Simulation summary

Compound, Case, Theory, Remark, Maximum total EI cross section [Å²], Peak position of the electron-impact ionization cross section [eV]
gaseous SiH3(NEtMe), name: (ethylmethylamino)silane, binary-encounter-Bethe (BEB) theory on Hartree-Fock orbitals with an ωB97M-V threshold, not checked against measurements, 14.4, 72
gaseous SiMe2F, name: fluorodimethylsilicon, binary-encounter-Bethe (BEB) theory on Hartree-Fock orbitals with an ωB97M-V threshold, not checked against measurements, 9.60, 76
gaseous Nb(SH)2, name: bis(sulfanyl)niobium, binary-encounter-Bethe (BEB) theory on Hartree-Fock orbitals with an ωB97M-V threshold, not checked against measurements; Hartree-Fock's electronic state may differ from DFT's, 13.3, 61
gaseous LaCp, name: (cyclopentadienyl)lanthanum, binary-encounter-Bethe (BEB) theory on Hartree-Fock orbitals with an ωB97M-V threshold, not checked against measurements; its ionization threshold is unsure; Hartree-Fock's electronic state may differ from DFT's; a ground state's spin is unsure; spin-contaminated, 19.6, 56
gaseous ZnEt(NHtBu), name: (tert-butylamido)(ethyl)zinc, binary-encounter-Bethe (BEB) theory on Hartree-Fock orbitals with an ωB97M-V threshold, not checked against measurements, 21.4, 77
gaseous AgCl(N2), name: chloro(dinitrogen)silver, binary-encounter-Bethe (BEB) theory on Hartree-Fock orbitals with an ωB97M-V threshold, not checked against measurements; Hartree-Fock's electronic state may differ from DFT's, 11.0, 80
gaseous AlHI2, name: hydridodiiodoaluminium, binary-encounter-Bethe (BEB) theory on Hartree-Fock orbitals with an ωB97M-V threshold, not checked against measurements, 13.7, 54
gaseous SnMe2Br, name: bromodimethyltin, binary-encounter-Bethe (BEB) theory on Hartree-Fock orbitals with an ωB97M-V threshold, not checked against measurements, 14.1, 62